Q: What does harmonic transition-state theory on rev-vdW-DF2 give for *CH2NH2 → *CH2NH + *H over Ru(0001) (remark: this method missed its lab check on barriers)?
A: The log10 of the forward rate constant in s⁻¹ (200 °C) is 3.0, the log10 of the forward rate constant in s⁻¹ (300 °C) is 4.8, the log10 of the forward rate constant in s⁻¹ (400 °C) is 6.0 and the log10 of the backward rate constant in s⁻¹ (300 °C, per site at unit coverages) is 1.6.

Q: What does harmonic transition-state theory on rev-vdW-DF2 give for CH3CH2OH* → CH3CH2O* + H* on Mo(110) precovered with 5.3 Br/nm² (1.12 nm² cell) (remark: this method missed its lab check on clean surfaces' barriers; the layer rearranges into a higher form than its reference, and a lower one may exist)?
A: The log10 of the forward rate constant in s⁻¹ (200 °C) is 8.9, the log10 of the forward rate constant in s⁻¹ (300 °C) is 9.5, the log10 of the forward rate constant in s⁻¹ (400 °C) is 10.0 and the log10 of the backward rate constant in s⁻¹ (300 °C, per site at unit coverages) is -0.7.